Simulation summary

crystal, space group, functional, remark, result
Cd5Al2, C2/c, SCAN, doubtful, electronic density of states near the Fermi level (within about 0.4 eV) 0.341 states/eV per atom
MoNbHf4N6, No. 38, r²SCAN, -, electronic density of states near the Fermi level (within about 0.4 eV) 0.302 states/eV per atom; Hill shear modulus 167.6 GPa; Hill-averaged Young's modulus 421.1 GPa; isotropic Poisson ratio (VRH) 0.256; vL (polycrystal) 6.473 km s⁻¹; transverse elastic wave velocity in the polycrystal 3.705 km s⁻¹
InGa6As5Bi2, No. 44, vdW-DF-cx, -, electronic density of states near the Fermi level (within about 0.4 eV) 0.078 states/eV per atom
Co4FeCr3, No. 11, GGA-PBEsol, -, electronic density of states near the Fermi level (within about 0.4 eV) 1.075 states/eV per atom; configurational energy (Fmm2 ordering taken as zero) 0.758 meV atom⁻¹